Simulation summary

Al2 In1 P2 Sb1 (I-4m2) was studied in PBEsol, where its bulk modulus B equals 67 GPa.
Within HSE06, Al6 Co1 Pd4 Ru1 (I4/mmm) is found to have a bulk modulus B of 177 GPa.
Within AM05, In2 Ni1 Pd1 (P4/mmm) is found to have a bulk modulus B of 137 GPa.
Within HSE06, NbCoSi (P4/nmm) is found to have a bulk modulus B of 237 GPa.
Within PET-OMat-S (machine-learned potential), MgZn2Se3 (I-4m2) is found to have a bulk modulus B of 52 GPa.
Ga1 In2 Se1 Te2 (P-3m1) was studied in PBEsol, where its bulk modulus B equals 54 GPa.
Ba1 N1 Pd1 (P42/mmc) was studied in MACE-MPA-0 (machine-learned potential), where its bulk modulus B equals 61 GPa.
Within PBEsol, Ba2InPO6 (Fm-3m) is found to have a bulk modulus B of 162 GPa.
Within PBEsol, Ge1 Se3 Zn1 (R-3) is found to have a bulk modulus B of 36 GPa.
Mo3 S4 Se2 Ta1 Te2 (P3m1) was studied in r²SCAN+D3(BJ), where its bulk modulus B equals 52 GPa.
Within PET-OMat-S (machine-learned potential), C4 Cs2 K1 Pt2 Rb1 (Cm) is found to have a bulk modulus B of 36 GPa.
Within PET-MAD-S 1.6 (machine-learned potential), Cd1 Pb1 Se4 Sn2 (C2/m) is found to have a bulk modulus B of 46 GPa.